[r2SCAN] hexagonal Ca-Au-In compound CaAuIn (space group P6₃/mmc, no. 194): gold 5d occupation number per atom = 9.7, band center ε_5d − EF of occupied Au states = -4.64 eV, indium 5s occupation number per atom = 1.5, band center ε_5s − EF of occupied In states = -5.52 eV, indium 5p occupation number per atom = 2.8, band center ε_5p − EF of occupied In states = -2.17 eV